With r2SCAN ΔSCF, we obtain for a Ga atom (with a share of the trapped electrons; neighbours O at 1.83, 1.93 and 2.04 Å; nearest metal In at 2.81 Å; 1.52 Å from the defect) at an O vacancy (charge 0; the missing O was bonded to 1 In and 2 Ga; nearest metals Ga at 1.5 Å, In at 1.9 Å, Ga at 2.7 Å, Zn at 3.2 Å and Zn at 3.3 Å) in a-InGaZnO4 at a low density of 4.75 g/cm³ (remark: not checked against measurements; a learned potential made the glass) a Ga 2p core-level shift (CLS) from the mean Ga binding energy in the pristine film of -0.52 eV.